{"formula": "K4Nb2S11", "sg": "No. 29", "case": "geometry: r2SCAN-rVV10", "xc": "G0W0 from r2SCAN", "calculated band gap [eV]": 2.87}
{"formula": "Cs2Ag2TiS4", "sg": "P42/mcm", "xc": "vdW-DF2", "ΔE_f [eV atom⁻¹]": -1.16}